Computed values

GFN1-xTB (tight binding) run on Pb4STe3 [C2/m] finished: volume per atom = 28.0 Å³/atom
optPBE-vdW run on AlB2N3 [I-4m2, No. 119], at 12 GPa finished: volume per atom = 7.2 Å³/atom
SevenNet-l3i5 (machine-learned potential) run on Sc2Pb [P63/mmc, No. 194] finished: volume per atom = 24.2 Å³/atom
PET-MAD-S 1.6 (machine-learned potential) run on Al5P3BiSb [R3m, No. 160] finished: volume per atom = 24.2 Å³/atom